{"compound": "amorphous Ga-Zn oxide (Ga:Zn = 1:2)", "system": "Ga atom (neighbours O at 1.89, 1.96, 1.98 and 2.08 Å; H at 1.63 Å; nearest metal Ga at 2.96 Å; 1.63 Å from the defect) at an O vacancy with one H 3.9 Å away (charge -1; as H on metal; the missing O was bonded to 1 Ga and 3 Zn; the metals nearest to the vacant site are Zn at 1.5 Å, Zn at 1.6 Å, Zn at 1.8 Å, Zn at 2.0 Å and Zn at 3.3 Å)", "method": "r2SCAN ΔSCF", "remark": "not checked against measurements; a learned potential made the glass; metals trap two of the electrons, and in HSE06 such forms are almost never as stable as charge +1; without the cell's charged background, about 0.2 eV higher per unit of positive charge", "Ga 2p binding energy relative to the average for gallium in the defect-free film [eV]": 0.02}
{"compound": "NH3-promoted Si–C hydrolysis in water of Si(OH)F2-CH3 (a cluster model of low-k organosilicate glass)", "system": "3 additional explicit water molecules, 1 M etchant, associative mechanism", "method": "ωB97M-V/C-PCM//B3LYP-D4", "remark": "this method missed its lab check", "complexation free energy at 25 °C (reactant complex minus separated reactants) [kJ mol⁻¹]": 12.9, "ΔG‡(TS1) vs. separated reactants (Si–O formation + H transfer, 25 °C) [kJ mol⁻¹]": 48.8, "free energy of the adduct intermediate relative to the isolated reactants at 25 °C [kJ mol⁻¹]": 8.6, "G(TS2) − ΣG(isolated reactants) for Si–C bond breaking with H transfer at 25 °C [kJ mol⁻¹]": 154.4, "Gibbs free energy of the product complex relative to the separated reactants at 25 °C [kJ mol⁻¹]": -75.9}